Compound & Symmetry & System & Theory & Remark & Result \\
\hline
polar orthorhombic (Pca21) ZrO2 with Al on 6.25% of the cation sites and compensating vacancies on 1.56% of the O sites & - & (001) film at -2% biaxial strain, one quasi-random Zr30Al2O63 cell, uniform polarization reversal through the tetragonal structure & r²SCAN+rVV10 & - & cell volume per cation at the saddle point 32.75 Å3; calculated band gap E$_{g}$ (at the transition state) 4.00 eV \\
polar orthorhombic (Pca21) ZrO2 with Lu on 6.25% of the cation sites and compensating vacancies on 1.56% of the O sites & - & (001) film at -2% biaxial strain, one quasi-random Zr30Lu2O63 cell, single domain, axis 1 the long one and 3 along the polarization as counted from fluorite & r2SCAN & not checked against measurements & second-order elastic constant C11 413 GPa; second-order elastic constant C22 386 GPa; second-order elastic constant C33 408 GPa; second-order elastic constant C23 147 GPa; second-order elastic constant C13 132 GPa; second-order elastic constant C12 189 GPa \\
amorphous Al$_{2}$O$_{3}$ surface with OH at an areal density of 7.2 nm⁻² & - & surface O atom (bonded to H and 2 Al; donating an H bond to O; 2.5 Å below the adsorbate-free surface's top heavy atom) beside intact adsorbed SiF4, surface concentration Γ = 0.90 nm⁻² & r²SCAN+rVV10 & one small patch, and a learned potential made the glass; the surface is metastable, as it has a lower form; a bond of the surface opens & oxygen–hydrogen bond length 1.01 Å; shortest O–Al bond 1.79 Å; largest bonded O–Al distance 1.80 Å; H-to-acceptor separation in the H bond donated to oxygen 1.68 Å \\
α-GaN & - & Mg$_\text{Ga}$, 1×10²⁰ cm⁻³ of defects in the -1 charge state, neglecting phonon-carrier scattering & PBEsol (partly with r²SCAN force constants) + T-matrix and Boltzmann transport & the same calculation in r2SCAN missed its lab check on dopants that give free carriers; the defect's scattering is probably a little low & ⟨τ$_{ph}$-def⁻¹⟩ at 1 THz 0.042 ns⁻¹; ⟨τ$_{ph}$-def⁻¹⟩ at 1.5 THz 0.20 ns⁻¹; ⟨τ$_{ph}$-def⁻¹⟩ at 2 THz 0.61 ns⁻¹; ⟨τ$_{ph}$-def⁻¹⟩ at 3 THz 2.9 ns⁻¹; ⟨τ$_{ph}$-def⁻¹⟩ at 4 THz 9.3 ns⁻¹; ⟨τ$_{ph}$-def⁻¹⟩ at 6 THz 36 ns⁻¹ \\
hexagonal Lu1 P1 Pt1 & P$\bar{6}$m2, #187 & relaxed using the r2SCAN functional & HSE06 & the lattice has imaginary phonons at 295 K in one or more functionals & resistivity–mean free path product for transport along a, constant-λ approximation 18.4 ×10⁻¹⁶ Ω m²; c-axis ρ₀λ figure of merit in the constant-mean-free-path approximation 14.6 ×10⁻¹⁶ Ω m²; ratio λ/⟨σ⟩ of mean free path to direction-averaged conductivity (constant λ) 16.9 ×10⁻¹⁶ Ω m² \\
CH$_{3}$CH on the silicon-terminated IrSi(011) surface, Miller index referred to axes b < a < c & - & - & optB88-vdW//rev-vdW-DF2 & the same calculation in rev-vdW-DF2 missed its lab check & E$_{form}$ using CH$_{4}$ gas and H$_{2}$ gas as references 1.32 eV \\
gaseous Zr(vinyl)4 & - & name: tetravinylzirconium & binary-encounter-Bethe (BEB) theory on Hartree-Fock orbitals with an ωB97M-V threshold & not checked against measurements; Hartree-Fock's electronic state may differ from DFT's & total EI cross section (10 eV) 0.380 Å²; total EI cross section (12 eV) 2.04 Å²; total EI cross section (15 eV) 5.09 Å²; total EI cross section (20 eV) 10.3 Å²; total EI cross section (30 eV) 17.7 Å²; total EI cross section (50 eV) 23.4 Å² \\
bare tungsten(110) & - & reaction Hf(OtBu)4 → C16H35HfO4* + H* (by C-H scission; Hf(OtBu)4 = tetrakis(tert-butoxo)hafnium) at a full inhibitor layer of trimethoxy(propyl)silane (bound by Si(nPr)(OMe)3 → SiC5H13O2* + CH2O* + ½ H2; 2.0 per nm²), less one molecule per cell,, lateral cell area: 1.48 nm² & rev-vdW-DF2//r²SCAN+rVV10 & not checked against measurements; the reference layer relaxed to a lower form & apparent barrier (transition state vs. separated reactants) -0.34 eV; activation energy E$_{a}$ referenced to the adsorbed state 0.74 eV; shift of the transition-state energy by the inhibitor, inhibited less uninhibited surface, each at its best site 1.88 eV; reaction energy to the adsorbed products, relative to the separated reactants -1.60 eV \\
bare cubic TaN(100), distorted & - & surface Ta atom (bonded to 5 N, and to N of the adsorbate; 0.6 Å below the adsorbate-free surface's top heavy atom; one of 2 alike) beside intact adsorbed SiMe2(NMe2)2, coverage 0.65 per nm² & RPBE ΔSCF on r²SCAN+rVV10 geometries & its lab check passed, but had no case like this; the thin slab distorts; the surface is metastable, as it has a lower form; partly dissociated, with a bond stretched by over 18%; the slab is probably too thin, so it may be 0.4 eV off; its calibration, in a metal, may not carry over & Ta 4f7/2 core-level binding energy relative to E$_{F}$ (calibrated against one experimental peak) 23.70 eV \\
a free-standing (011) film of 3 cation layers cut from polar orthorhombic (Pca21) Hf0.5Zr0.5O2 & - & polar axis c, Hf and Zr in alternate planes, bare, faces named by its polarization as cut & r²SCAN+rVV10 & not checked against measurements; the film left that phase as it relaxed, and what it became depends on the search & mean d(M–O_2c) at the P⁺ surface 2.02 Å; mean net Bader charge of O coordinated to 2 metal atoms at the positive polar face -1.30 e; mean d(M–O_3c) at the P⁺ surface 2.15 Å; mean net Bader charge of O coordinated to 3 metal atoms at the positive polar face -1.31 e \\
reaction AlH(N(CH3)2)2* → Al(N(CH3)2)2* + H* on Al/Rh-terminated RhAl(110) & - & - & harmonic transition-state theory on rev-vdW-DF2 & this method missed its lab check on barriers & log10 of the forward rate constant in s⁻¹ at 200 °C 12.7; log10 of the forward rate constant in s⁻¹ at 300 °C 13.0; log10 of the forward rate constant in s⁻¹ at 400 °C 13.1; 300 °C reverse rate constant per site at unit coverages, log10(k/s⁻¹) 13.1; log10 of the reaction probability per incident gas molecule at 300 °C 0.0 \\
β-Si$_{3}$N$_{4}$(0001) surface with 6.0 NH$_{2}$ and 6.0 NH groups per nm² & - & Si atom (bonded to 4 F, and to N of the surface) of intact adsorbed SiF4, surface concentration Γ = 0.67 nm⁻² & HSE06 ΔSCF on r²SCAN+rVV10 geometries & its lab check passed, but had no case like this & BE(Si 2p3/2) relative to E$_{vac}$ of the surface prior to adsorption (single-line experimental calibration) 107.80 eV; Si 2p3/2 binding energy shift relative to the substrate peak 3.12 eV \\